An H atom (neighbours Zn at 1.64 Å (which has 3 O), In at 1.98 Å (5 O); nearest O at 2.70 and 2.76 Å) at an O vacancy holding one H (charge 0; as H on metal; the missing O was bonded to 3 In and 1 Zn; nearest metals Zn at 1.8 Å, In at 2.2 Å, In at 2.4 Å, In at 2.6 Å and Zn at 3.0 Å) in amorphous InGaZnO4 (a-InGaZnO4) was studied in HSE06 on r2SCAN geometries (remark: not checked against measurements; a learned potential made the glass; it may ionize in a larger cell; this form is never the stable one in HSE06), where its isotropic ¹H hyperfine coupling equals 5.6 MHz, its principal ¹H hyperfine value (smallest in size) equals 4.7 MHz, its principal ¹H hyperfine value (middle in size) equals 5.0 MHz and its principal ¹H hyperfine value (largest in size) equals 7.1 MHz.

Within LAK on r2SCAN geometries, an H atom (neighbours Zn at 1.62 Å (which has 3 O), Zn at 1.70 Å (3 O); nearest O at 2.59 and 2.84 Å) at an O vacancy holding one H (charge 0; as H on metal; the missing O was bonded to 1 Ga and 2 Zn; nearest metals Zn at 1.6 Å, Ga at 1.9 Å, Zn at 1.9 Å, Ga at 3.3 Å and Ga at 3.4 Å) in amorphous Ga-Zn-O with Ga:Zn = 1:1 (remark: not checked against measurements; a learned potential made the glass; this form is never the stable one in HSE06) is found to have an isotropic ¹H hyperfine coupling of 163 MHz, a principal ¹H hyperfine value (smallest in size) of 160 MHz, a principal ¹H hyperfine value (middle in size) of 161 MHz and a principal ¹H hyperfine value (largest in size) of 170 MHz.